DFT results

| crystal | symmetry | theory | result |
|---|---|---|---|
| YZrW4 | F-43m | DFT (r2SCAN) | average net Bader charge per Y atom 1.57 e; average net Bader charge per Zr atom 1.46 e; average net Bader charge per W atom -0.76 e |
| Ge2RhRuY | I-4m2 | hybrid DFT (HSE06) | calculated bandgap energy 0.00 eV |
| NiIr5Ga6 | P2/m | DFT (r2SCAN) | principal EFG component Vzz at the Ni site -0.61 ×10²¹ V/m²; quadrupole asymmetry parameter for nickel 0.56; absolute value of the nuclear quadrupole coupling constant of nickel 2.41 MHz; highest nuclear quadrupole resonance frequency of nickel 1.27 MHz |
| O17Ti9 | P-1 | r²SCAN+U | compression modulus 205 GPa |
| Y3PtIn3Si2 | P-62m | DFT (r2SCAN) | Re(ε) at 633 nm 9.6; optical dielectric constant (imaginary part, 633 nm) 21 |
| Y2Ru | I4/mmm | r²SCAN+rVV10 | R(450 nm) 43 %; R(550 nm) 48 %; R(633 nm) 51 %; R(650 nm) 52 % |
| Br2Cl4K2Np | I4/mmm | r²SCAN+U | average Bader volume per K atom 25.2 Å3; average Bader volume per Np atom 18.3 Å3; average Bader volume per Br atom 41.1 Å3; average Bader volume per Cl atom 35.2 Å3 |
| CrF6Ga | R-3 | r²SCAN+U | B/G 0.89; speed of sound (longitudinal) 5.04 km/s; vt 3.38 km/s; average sound velocity 3.69 km/s; Debye temperature 486 K; κL,min 1.3 W m⁻¹ K⁻¹ |
| Au3Ca | P63/mmc | DFT (r2SCAN) | mean imaginary part of the interband dielectric function from 800 to 2500 nm 41 |
| Cl4CsNaSr | P21/m | r²SCAN+rVV10 shifted to the HSE06 gap | refractive index for 589 nm light polarised parallel to the b-axis 1.61; refractive index n at 18° from [100] (λ = 589 nm) 1.62; refractive index at 589 nm at 28° to the c axis 1.63 |
| AuBi5Ca6 | Cmmm | r²SCAN+rVV10 | DOS at the Fermi level (SOC included) 0.44 per eV per atom |
| PScSe4 | P-1 | r²SCAN+rVV10 | elastic shear modulus 13.8 GPa; tensile modulus 34.3 GPa; Poisson ratio 0.25; theoretical density 4.30 g/cc; bulk modulus 19.9 GPa; universal anisotropic index 3.2 |
| NiP2V | Pnma | DFT (r2SCAN) | compression modulus 185 GPa |
| AuCo2Y6 | Immm | DFT (r2SCAN) | DOS at EF 0.89 per eV per atom |
| GeHf2Pd2 | P4/mbm | DFT (r2SCAN) | Re(ε) at 633 nm 3.1; optical dielectric constant (imaginary part, 633 nm) 24 |
| Ca2S5Sn2 | Cmc21 | r²SCAN+rVV10 | volume per atom 25.1 Å³ per atom |
| TaNb5W6 | Immm | DFT (r2SCAN) | volume per atom 16.8 Å³ per atom |
| CuO11V4 | Cm | DFT (r2SCAN) | NV (300 K) 4e+20 cm⁻³; ΔE to next VB (same spin) 0.50 eV; separation of the valence-band edges of the two spin channels 0.26 eV |
| CuPdS2 | Pmna | DFT (r2SCAN) | ΔHf -0.34 eV atom⁻¹ |
| CaGaGeY | Amm2 | DFT (r2SCAN) | mean imaginary part of the interband dielectric function from 800 to 2500 nm 16 |
| BiCaLa | I4/mmm | r²SCAN+rVV10 | volume per atom 32.8 Å³ per atom |
| BaInRhSn | R3m | DFT (r2SCAN) | interband imaginary permittivity ε″ at 3 eV 7.9; interband imaginary permittivity ε″ at 5 eV 6.4 |
| PdZnZr | P63/mmc | DFT (r2SCAN) | number of 4d electrons per zirconium atom in filled states 3.3; occupied Zr 4d band centre relative to EF -1.93 eV; number of 4d electrons per palladium atom in filled states 9.3; occupied Pd 4d band centre relative to EF -3.36 eV; number of 3d electrons per zinc atom in filled states 9.9; occupied Zn 3d band centre relative to EF -7.21 eV |
| BiK2Li | Cmcm | DFT (r2SCAN) | r²SCAN energy gap without spin-orbit interaction 0.84 eV |